Computed values

1. Cr(110) in contact with scheelite-type SrMoO$_{4}$(001): r²SCAN+rVV10 spacing 1.39 Å
2. Cu(001) in contact with β-NaFeO2-type LiGaO$_{2}$(010): r²SCAN+rVV10 spacing 1.83 Å
3. Ru(0001) in contact with litharge-type PbO(001): r²SCAN+rVV10 spacing 2.59 Å
4. Pd(111) in contact with ZrO$_{2}$(210) (polar orthorhombic hafnia type): r²SCAN+rVV10 spacing 1.91 Å
5. Ag(111) in contact with rutile-type SnO$_{2}$(101): r²SCAN+rVV10 spacing 1.98 Å
6. Ni(111) on TiO2(001) (anatase structure): r²SCAN+rVV10 spacing 1.71 Å
7. NiAl(110) in contact with orthorhombic perovskite-type LaScO$_{3}$(100): r²SCAN+rVV10 spacing 2.10 Å
8. Sc(0001) in contact with rock salt-type NaF(110): r²SCAN+rVV10 spacing 2.32 Å
9. Ca(001) in contact with rock salt-type KBr(001): r²SCAN+rVV10 spacing 3.36 Å
10. Zn(0001) in contact with HfO$_{2}$(001) (tetragonal zirconia type): r²SCAN+rVV10 spacing 2.56 Å
11. Sb(0001) on MgF2(100) (rutile structure): r²SCAN+rVV10 spacing 3.12 Å
12. Ir(001) on BaO-ended BaZrO3(001) (cubic perovskite structure): r²SCAN+rVV10 spacing 2.34 Å
13. Pt(111) on BaWO4(001) (scheelite structure): r²SCAN+rVV10 spacing 2.26 Å
14. Co(0001) on Ga2O3(01−12) (corundum structure): r²SCAN+rVV10 spacing 1.88 Å
15. Au(001) in contact with antifluorite-type Na$_{2}$O(110): r²SCAN+rVV10 spacing 2.42 Å
16. Nb(110) in contact with Zr-terminated orthorhombic perovskite-type SrZrO$_{3}$(101): r²SCAN+rVV10 spacing 1.74 Å
17. W(110) in contact with lithium niobate-type LiTaO$_{3}$(10−10): r²SCAN+rVV10 spacing 1.27 Å
18. Ni(111) in contact with ilmenite-type MgTiO$_{3}$(0001): r²SCAN+rVV10 spacing 2.20 Å
19. Au(001) on LaOBr(001) (matlockite structure): r²SCAN+rVV10 spacing 2.98 Å
20. Bi(0001) in contact with rock salt-type HfC(110): r²SCAN+rVV10 spacing 1.89 Å
21. Au(001) on HfO2(210) (polar orthorhombic hafnia structure): r²SCAN+rVV10 spacing 2.05 Å
22. Pd(001) on Bi2O3(−101) (bismite structure): r²SCAN+rVV10 spacing 2.15 Å
23. Ni(111) in contact with K2NiF4-type Sr$_{2}$TiO$_{4}$(001): r²SCAN+rVV10 spacing 2.40 Å
24. Sn(100) in contact with HfO$_{2}$(110) (polar orthorhombic hafnia type): r²SCAN+rVV10 spacing 2.44 Å
25. Al(111) in contact with Al$_{2}$O$_{3}$(11−20) (corundum type): r²SCAN+rVV10 spacing 1.79 Å
26. Sn(100) in contact with X2 oxyorthosilicate-type Y$_{2}$SiO$_{5}$(001): r²SCAN+rVV10 spacing 2.40 Å
27. W(110) on Ta2O5(111) (B-type pentoxide structure): r²SCAN+rVV10 spacing 1.43 Å
28. Cu(111) in contact with rock salt-type CaO(001): r²SCAN+rVV10 spacing 2.58 Å
29. Os(0001) in contact with rhombohedral oxyfluoride-type YOF(0001): r²SCAN+rVV10 spacing 2.29 Å
30. Ru(0001) in contact with orthorhombic perovskite-type NaTaO$_{3}$(120): r²SCAN+rVV10 spacing 1.50 Å
31. Cu(111) in contact with rock salt-type MgO(110): r²SCAN+rVV10 spacing 2.20 Å
32. Ni(111) in contact with ilmenite-type ZnTiO$_{3}$(0001): r²SCAN+rVV10 spacing 2.00 Å